Q: What does r²SCAN+rVV10 give for ordered Sn₀.₂₅Ge₀.₂₅Si₀.₅ (I4̄2d)?
A: The volume per atom is 23.9 Å^3/atom.

Q: What does r²SCAN+rVV10 give for the InSc₃S (102) surface (Pnma)?
A: The vacuum work function is 3.72 eV.

Task: estimate the r2SCAN meta-GGA result for the Ga₁₁ZnHf₄ (112) surface (P4mm).
Answer: surface formation energy 1.36 J/m²

Task: estimate the r²SCAN+rVV10 result for Ga7Te10 (R32).
Answer: rigidity modulus 18 GPa and Young's modulus 43 GPa

Q: What does r2SCAN meta-GGA give for brownmillerite-type In₂Sr₂O₅?
A: The r2SCAN-calculated ε_inf is 3.85.

Task: estimate the r2SCAN meta-GGA result for the hexagonal RuZrAs (202̄1) surface.
Answer: surface formation energy 1.59 J/m²

Task: estimate the r2SCAN meta-GGA result for the Al₄InAgSe₈ (100) surface (C2).
Answer: surface formation energy 0.45 J/m²

Q: What does r2SCAN meta-GGA give for Sc3Au5 (P4/mmm)?
A: The formation energy per atom is -0.86 eV/atom.